(11-20) rhombohedral Fe1 O2 Pt1 surface [R-3m], 6.9 Å thick film by PBEsol → DOS near E_F (about ±0.2 eV) 0.800 states/eV per atom, spin polarization P close to the Fermi level -30.57 %, largest atomic spin magnetic moment 2.893 μB
Cu2SiS3 [Cmc21], (100) surface, 16.2 Å film by HSEsol → VBM depth below vacuum 5.9 eV